First-principles data

slab model of the monoclinic HfO2 (111) surface (P21/c, free-standing, 6 cation layers), no adsorbates, 1 La substituting for Hf and 1 H_i per 49 Å² supercell, dopants in the second cation plane by LDA on r2SCAN+rVV10 geometries (remark: not checked against measurements) => solution energy relative to hexagonal La2O3, H2O and monoclinic HfO2 -0.286 eV per La, vacuum-level step change ΔΔE_vac (doped minus undoped, dopant side minus opposite side) -0.26 eV
vacuum-separated ZrO2 (111) slab containing 6 cation planes and constructed from the non-centrosymmetric orthorhombic structure (space group Pca2_1), polar axis c, with 1 × (OH⁻ added on the positive face and H⁺ added on the negative face), doped with 1 La for Zr and 1 interstitial H per 46 Å² cell, dopants in the outermost cation layer at the polarization's negative face by LDA on r2SCAN+rVV10 geometries (remark: not checked against measurements) => solution energy relative to hexagonal La2O3, H2O and monoclinic ZrO2 -1.937 eV per La